First-principles data

With MACE-MPA-0 (machine-learned potential), we obtain for Cu₂SeBr [R3m] a bulk elastic modulus of 42 GPa.